DFT results

compound	space group	case	theory	remark	result
theta-Al2O3	C2/m	interstitial H next to interstitial H, charge +1, spin 1/2, about C1 symmetry, nucleus: Al with 6 O at 1.85 to 2.01 Å, 3.99 Å from the atom with the most spin	DD-PBE0 on HSE06 geometries	this charge is never the stable one	quadrupole coupling constant C$_Q$(²⁷Al) 3.23 MHz; atomic spin population (Voronoi partitioning) 0.005 electrons
ZrCp(NMe2)3 adsorbed on fluorinated rutile SnO2(110), with 4.7 terminal F and 4.7 bridging F per nm²	-	undissociated, 0.78 molecules/nm²	r2SCAN+rVV10	the gap nearly closes, so it's sensitive to the cell and method; a lower structure may have been missed; at best metastable, as a reacted form is lower in r2SCAN+rVV10	ΔE$_c$,nl on adsorption (nonlocal dispersion term) -0.81 eV
the reaction HCOOH* → HCOO* + H* on Ru(0001) precovered with 5.9 O per nm²	-	1.02 nm² cell	harmonic transition-state theory on r2SCAN+rVV10//rev-vdW-DF2	the same calculation in rev-vdW-DF2 missed its lab check on clean surfaces' barriers	base-10 logarithm of the forward reaction rate constant in s⁻¹ at 200 °C 8.5; base-10 logarithm of the forward reaction rate constant in s⁻¹ at 300 °C 9.4; base-10 logarithm of the forward reaction rate constant in s⁻¹ at 400 °C 10.0; log10 of the backward rate constant in site⁻¹ s⁻¹ at 300 °C and unit coverages 4.8
single Cl adatom on monolayer MoTe$_2$	-	-	r2SCAN+rVV10	-	nearest-neighbor Te distance at the saddle point of the minimum-barrier hop 3.07 Å; saddle-point height over the outermost atom of the clean surface, lowest-energy hopping path 2.35 Å; Bader charge at the transition state of the lowest-barrier hop -0.61 e; abs(m$_s$) of the adatom from Hirshfeld partitioning, saddle point of the lowest-barrier hop 0.13 μ_B